DFT results

compound & space group & method & formation enthalpy [eV/atom] \\
\hline
SbGaO$_2$S & P4mm & vdW-DF2 & -1.29 \\